DFT results

Compound & Symmetry & System & Method & Remark & Result \\
\hline
Ta6Ru5Rh & - & (100) film, about 12 Å thick ({110} on the underlying tetragonal axes), with Mn for the outermost Ru & DFT (PBEsol) & - & density of states N(E) averaged over approximately E_F ± 0.2 eV 1.037 states/eV per atom; degree of spin polarisation around E_F -9.96 %; highest spin magnetic moment among all atomic sites 3.184 μ_B \\
CaTiF6 (calcium hexafluorotitanate) & #166 & - & hybrid DFT (HSE06) & - & average volume per atom 12.3 Å³ per atom \\
La4Ni5PtMn2Si8 & I-42m & - & DFT (r2SCAN) & - & net magnetization 0.31 μB/atom \\
RuAl5 & #140 & neutral interstitial Al, 24-site supercell & LAK & - & density of states N(E) averaged over approximately E_F ± 0.4 eV 0.368 states/eV per atom \\
Mg3Y3IrPt2 & #189 & - & DFT (LDA) & doubtful: it includes the strain energy of another functional's geometry & formation energy from the elements -0.84 eV atom⁻¹ \\
Hf4InC2As & #187 & (11-20) facet, 6.7 Å thick film & DFT (LDA) & doubtful: it includes the strain energy of another functional's geometry & surface energy 2.46 J/m2 \\
L10 NiPt & #123 & Mo-on-Pt substitution, 1 in every 16 substituted & DFT (r2SCAN) & doubtful: two programs disagree under PBEsol & total spin magnetic moment of the cell 16.02 μ_B \\
PdSn & P63/mmc & (10-10) surface, 7.1 Å film & HISS & - & WF 4.39 eV \\
Ca2Pt4GaSi3 & #115 & neutral H interstitial, 40-atom host supercell, chemical potentials taken from the elemental phases & r²SCAN+SOC & doubtful: it includes the strain energy of another functional's geometry & formation energy 0.37 eV \\
MgZn2S3 & #186 & Cl-on-S substitution (next to 3 Mg and 1 Zn), 4.17% Cl-doped & DFT (r2SCAN) & - & unit cell dimension a 3.889 Å; lattice parameter c 19.07 Å; mean distance between the dopant and its 4 nearest neighbours 2.625 Å; change in cell volume per atom 1.137 % \\
YZrZn4 & F-43m & neutral Zr vacancy, 24-atom cell & DFT (r2SCAN) & - & density of states N(E) averaged over approximately E_F ± 0.4 eV 0.757 states/eV per atom \\
CoCr2Te4 & #12 & (001) facet, 11.6 Å thick film & HSE12 & - & calculated band gap 0.00 eV \\
La4PdPtN4 & #65 & - & vdW-DF3-opt2 & - & formation energy from the elements -1.38 eV atom⁻¹ \\
MgCdHg2Te4 & #160 & (11-20) facet, 4.6 Å thick film & r²SCAN+SOC & doubtful: it includes the strain energy of another functional's geometry & surface energy 0.20 J/m2 \\
TiAu9 & #12 & neutral Au vacancy (site 1 of 5), in the gold-rich limit, using a cell of 30 atoms & DFT (r2SCAN) & - & formation energy 0.40 eV \\
Mn2CoGe & #216 & - & PBEsol+DMFT & - & maximum PM-phase persistent d-shell moment 3.331 μ_B; largest instantaneous d-shell moment m_inst 3.532 μ_B \\
Mg2Rh6C & #225 & Ge-on-C substitution, 1 in every 4 substituted & r²SCAN+SOC & - & density of states N(E) averaged over approximately E_F ± 0.4 eV 0.812 states/eV per atom \\
ZrNbMoN3 & #164 & Sn-on-Mo substitution, 1 in every 8 substituted & PET-MAD-S 1.6 (machine-learned potential) & - & ΔE_sub 2.58 eV \\
Mn2ZnO6 & #162 & - & DFT (PBEsol) & - & density of states N(E) averaged over approximately E_F ± 0.2 eV 0.394 states/eV per atom; degree of spin polarisation around E_F 100 %; Hill-averaged shear modulus G_H 72.12 GPa; E_Hill 188.5 GPa; elastic constant C11 326.5 GPa; elastic constant C12 143.2 GPa \\
WPd4 & #87 & (001) facet, 3.8 Å thick film & WC & doubtful: it includes the strain energy of another functional's geometry & surface energy 2.33 J/m2 \\
MgTi2Ga2 & #127 & - & DFT (r2SCAN) & - & formation energy from the elements -0.38 eV atom⁻¹ \\
Zr5Te4 & #87 & Lu-on-Zr substitution (7-fold site), 1 in every 15 substituted & MS1 & - & density of states N(E) averaged over approximately E_F ± 0.4 eV 0.661 states/eV per atom \\
LaPd4Al3 & #12 & - & DFT (r2SCAN) & - & R(589 nm) 68.03 %; refractive index at 589 nm 1.248; k (589 nm) 3.249; refractive index at 193 nm 1.487; k (193 nm) 1.623 \\
In2Al6AsSb7 & #156 & - & N12-SX & - & calculated widest band gap in the vicinity of the Fermi level 0.625 eV; calculated ε(lowest unoccupied) − ε(highest occupied) 0.625 eV \\